Compound & Space group & Case & Theory & Remark & Result \\
\hline
non-crystalline Si$_{4}$O$_{5}$N$_{2}$ & - & reaction Si-O + H2 → Si-H + H-O of one molecule with one Si-O bond, at one 1.63 Å bond picked as typical, with the attacked Si bonded to 2 O and 2 N, and the leaving O to 2 Si at an angle of 152° to the bond & PBE0-D3(BJ) on r2SCAN+rVV10 geometries & barely checked against measurements; a learned potential made the glass; probably about 0.2 eV too low, to judge by coupled cluster on molecules; the highest of 2 saddles & relative TS energy ΔE$_{TS}$ (w.r.t. the gas-phase reactant and guest-free glass) 2.63 eV; activation barrier ΔE‡ referenced to the molecule's most stable precursor state at the bond 2.80 eV \\
clean NiSi(010) surface (indexed in Pnma with b as the shortest axis) & - & surface Ni atom (bonded to 5 Si, and to F of the adsorbate; 0.3 Å above the adsorbate-free surface's top heavy atom) beside intact adsorbed TaF5, coverage 0.89 per nm² & r2SCAN ΔSCF on r2SCAN+rVV10 geometries & its lab check passed, but had no case like this; the thin slab distorts; the surface is metastable, as it has a lower form; partly dissociated, with a bond stretched by over 18%; at best metastable, as a reacted form is lower & nickel 2p3/2 core-electron binding energy shift (ΔCEBE) from the same level in the substrate -1.02 eV; initial-state Ni 2p3/2 chemical shift referenced to the substrate signal -0.90 eV; final-state contribution to the Ni 2p3/2 core-level shift relative to the substrate peak -0.12 eV \\
α-Al$_{2}$O$_{3}$ & R$\bar{3}$c & Na-on-Al substitution (Na$_\text{Al}$), charge 0, spin 1, about C1 symmetry, nucleus: O with 3 Al at 1.87 to 1.96 Å and 1 Na at 2.11 Å, with the most spin, mean of 2 alike & DD-PBE0 on HSE06 geometries & - & isotropic ¹⁷O HFCC -27.9 MHz; axial component of the ¹⁷O hyperfine tensor, (A∥ − A$_{iso}$)/2 -53.9 MHz; ¹⁷O NQCC -11.3 MHz; integrated spin magnetization in the atom's Voronoi volume 0.663 electrons \\
amorphous SiO2 with 4.1 OH per nm² & - & reaction O-H* + O-B(NMe2)2* → (O)2B(NMe2)* + HNMe2 (later ligand exchange; following O-H* + B(NMe2)3 → O-B(NMe2)2* + HNMe2; the grafted B is bonded to one O of the surface), 1.45 nm² cell & HSE06-D3(BJ)//r2SCAN+rVV10 with a ωB97M-V cluster correction & r2SCAN+rVV10 missed its lab check on barriers; one patch of a glass that a learned potential made & barrier height ΔE‡ 0.61 eV; backward activation energy from the adsorbed product complex 0.94 eV \\
hydrolytic cleavage of the Si-O bond in aqueous Si(CH$_{3}$)$_{2}$(OH)-OH (a cluster representing a low-k OSG dielectric) & - & 3 further explicit waters, in pure water, associative path & DLPNO-CCSD(T)/CBS//B3LYP-D4 plus ωB97M-V/SMD solvation & this method missed its lab check & relative free energy of the product complex (PC) at 25 °C, with the sum of the isolated reactants set to zero 14.7 kJ mol⁻¹ \\
bond-breaking step CH$_{3}$OH* → CH$_{2}$OH* + hydrogen adatom on iridium (111) with a preadsorbed CO density of 3.9 nm⁻² & - & 1.03 nm² cell & RPBE//rev-vdW-DF2 & any barrier to entering the layer is left out & E$_{TS}$ relative to the gas-phase reactant 1.28 eV \\
MgO & - & Fe-on-Mg substitution (Fe$_\text{Mg}$), charge +2, spin 2, about D4h symmetry, nucleus: Fe with 6 O at 1.90 to 2.09 Å, part of the defect and with the most spin & HSE06 & transition-metal guests' couplings missed their lab check; the orbital term is left out, and may be large & principal component of the ⁵⁷Fe hyperfine tensor (smallest in absolute value) -9.62 MHz; ⁵⁷Fe principal HFCC (middle of the three by magnitude) -19.1 MHz; principal ⁵⁷Fe hyperfine coupling constant of largest magnitude -19.1 MHz; core contribution to A$_{iso}$(⁵⁷Fe) -31.4 MHz \\
Sn at the Σ9 symmetric tilt GB in fcc Rh with boundary plane (221) and tilt axis [1$\bar{1}$0] & - & substituting for Rh, 1.15 solute atoms per nm² & LAK + Landauer transport & the same calculation in r2SCAN missed its lab check on pure metals' clean boundaries; may not be converged & added area-specific resistance vs. the undoped boundary 0.058 fΩ m²; specific resistance 0.455 fΩ m²; mean reflection coefficient for electrons 50.8 %; Landauer G/A 1.118 ×10¹⁵ S/m² \\
free-standing SnO$_{2}$(001) (α-PbO$_{2}$-type parent phase, Pbcn, No. 60, thickness of 2 cation layers) & - & indexed on a 4.7 × 5.7 × 5.2 Å cell, bare & LDA on r2SCAN+rVV10 geometries & not checked against measurements; the film left that phase as it relaxed, and what it became depends on the search & surface excess energy per unit area relative to the parent crystal, averaged over both sides 1.639 J/m²; total energy minus that of the bulk rutile (P42/mnm) phase 1421.3 meV per cation; absolute difference in E$_{vac}$ between the top and bottom surfaces 0.00 eV \\
splitting of Ru(PF$_{2}$)(PF$_{3}$)$_{2}$* into co-products Ru(PF$_{3}$)$_{2}$* and PF$_{2}$* on the (0001) face of ruthenium & - & - & harmonic transition-state theory on rev-vdW-DF2 & this method missed its lab check on barriers; a ligand is bound by another atom than usual & log₁₀(k_−1/s⁻¹), reverse step, per site with θ = 1 for each reacting adsorbate, T = 300 °C 8.2 \\
cubic Y$_{2}$O$_{3}$ & Ia$\bar{3}$ & vacancy–Ge defect pair (Vac$_\text{O}$–Ge$_\text{Y}$), charge -2, spin 1/2, on the Y site with 6 O at a mean 2.28 Å, about C1 symmetry, nucleus: Y with 5 O at 2.20 to 2.36 Å and 1 Ge at 2.94 Å, 2.94 Å from the atom with the most spin & DD-PBE0 on HSE06 geometries & the isotropic part lacks core polarization & isotropic part of the ⁸⁹Y hyperfine tensor -46.7 MHz; Y-89 axial HFCC b (A∥ = a$_{iso}$ + 2b) -3.53 MHz \\
Mo$_{3}$Al & Pm$\bar{3}$n & interstitial P atom (P$_\text{i}$), under 1 bar of P2, if no compound forms & r2SCAN & not checked against measurements & common logarithm of the equilibrium P-to-host atom ratio in solid solution at 100 °C -50.4; common logarithm of the equilibrium P-to-host atom ratio in solid solution at 400 °C -29.9; common logarithm of the equilibrium P-to-host atom ratio in solid solution at 800 °C -20.3 \\
amorphous mixed oxide of indium, gallium and zinc in the atomic proportions 1:1:2 & - & O atom (neighbours Ga at 1.93 Å (which has 3 O), Zn at 1.96 Å (4 O), In at 2.13 Å (5 O), Zn at 2.25 Å (5 O); 3.06 Å from the defect) at an O vacancy (charge 0; the missing O was bonded to 2 Ga and 1 Zn; nearest metals Ga at 1.5 Å, Ga at 1.7 Å, Zn at 2.0 Å, Zn at 3.5 Å and Ga at 3.6 Å) & LAK on r2SCAN geometries & such values missed their lab check; a learned potential made the glass & NQCC C_Q for ¹⁷O 2.48 MHz; quadrupolar asymmetry parameter η$_{Q}$ 0.33 \\
wurtzite CdSe & - & I-on-Se substitution (I$_\text{Se}$), with the pure elements as reservoirs & rev-vdW-DF2 with HSE06 band edges & not converged with the cell's size; not checked against measurements & formation energy with the Fermi level at midgap 0.08 eV; defect charge state q (E$_{F}$ at midgap) 1 e \\
ZrSi2 & Cmcm & C49 structure, axes c < a < b, in tension along [001], other stresses relaxed & r2SCAN & past the first instability in r2SCAN & transverse strain ε_[100] under an applied tensile strain of 10% -2.0 %; transverse strain ε_[100] under an applied tensile strain of 12.5% -2.5 %; transverse strain ε_[100] under an applied tensile strain of 15% -3.0 %; transverse strain ε_[100] under an applied tensile strain of 17.5% -3.1 %; transverse strain ε_[100] under an applied tensile strain of 20% -3.8 %; transverse strain ε_[100] under an applied tensile strain of 22.5% -4.3 % \\
gaseous GaMe(NMe3) & - & name: methyl(trimethylamine)gallium & binary-encounter-Bethe (BEB) theory on Hartree-Fock orbitals with an ωB97M-V threshold & this method missed its lab check & peak electron-impact total ionization cross section (TICS) 17.2 Å² \\
GaAs & - & Zn–B defect pair (Zn$_\text{Ga}$–B$_\text{Ga}$), charge -1, Cs symmetry & HSE06 at r2SCAN's lattice & - & mean B–As distance over 4 neighbors of the defect B atom in a 64-site cell with one k-point 2.166 Å \\
monoclinic HfO$_{2}$ & P2$_{1}$/c & Ca-on-Hf substitution (Ca$_\text{Hf}$), charge -1, spin 1/2, about C1 symmetry, nucleus: O with 2 Hf at 2.09 to 2.20 Å and 1 Ca at 2.28 Å, with the most spin & HSE06 & this charge is never the stable one & spin-up minus spin-down p occupation in the atom's PAW sphere 0.667 electrons \\
aq. reaction yielding NH$_{3}$ + TiF$_{3}$(OP(O)(OH)$_{2}$) from H$_{3}$PO$_{4}$ + TiF$_{3}$(NH$_{2}$) & - & undissociated molecules at 1 mol/L in pure water, no explicit solvent & ωB97M-V/SMD//B3LYP-D4 & checked against only a few measurements & change in Gibbs energy on reaction at 25 °C -41.4 kJ mol⁻¹; Δ$_{r}$E (electronic) -53.1 kJ mol⁻¹ \\
a-In-Si-O (In:Si = 14:1) containing an H_i defect & - & charge -1, as a hydroxyl whose O is bonded to In at 2.35 Å, In at 2.41 Å, In at 2.41 Å, with the next O 1.86 Å from H & r2SCAN & a learned potential made the glass; this method's wavenumbers just missed their lab check & ω(O-H), harmonic stretch 3362 cm-1; oxygen–hydrogen bond length 0.983 Å; Bader atomic charge of H 0.58 e \\
polar Pca2_1 Hf$_{0.5}$Zr$_{0.5}$O$_{2}$(001) slab between two VN(110) electrodes held at the same potential & - & 8 cation planes thick, ordered alloy, rock-salt VN strained to fit the film, single domain, polarization counted from cubic fluorite & RPBE on r2SCAN+rVV10 geometries & not checked against measurements; the electrode is strained by up to 6.4%; an electrode reconstructed; an interface reacted & internal electric field along the film normal (positive along the polarization) -0.6 MV/cm \\
bare Pd(111) following oxygen adsorption, 7.6 × 10¹⁴ cm⁻² O added & - & reaction 1/2 O2(g) → O(surface), 0.79 nm² cell & RPBE//r2SCAN+rVV10 & r2SCAN+rVV10 missed its lab check; a rebuilt layer, which a real surface needn't reach; its electronic state is in doubt; r2SCAN+rVV10's magnetism here may be an artefact & ΔE$_{r}$ averaged over coverage from 0 to this value -0.54 eV; interval-averaged reaction energy (coverage from 5.1/nm² to the current coverage) -0.13 eV \\
PSG with a cation fraction P/(P + Si) of 1/9 (model Si$_{32}$P$_{4}$O$_{74}$) & - & reaction P=O + HCl → P(Cl)-OH of one molecule with one P=O bond, at one 1.45 Å bond picked for a low transition state, with the attacked P bonded to 4 O, and the double bond's O to 1 P, before the molecule comes & r2SCAN+rVV10 & the glass is a bond-switching model & net charge on the attacked P by Bader partitioning 3.78 e; double-bond O Bader charge -1.47 e \\
gaseous Ni(PF3)4 & - & 10 Pa in 100 Pa of N2 & unimolecular rate theory on ωB97M-V//PBE0-D3(BJ) & this method missed its lab check on main-group rates & log10 of the upper-bound overall first-order rate of one-step unimolecular decomposition in s⁻¹ at 100 °C 0.3; log10 of the upper-bound overall first-order rate of one-step unimolecular decomposition in s⁻¹ at 200 °C 4.4; lower bound on the temperature at which the total one-step unimolecular decomposition rate reaches 0.01 s⁻¹ 60 °C \\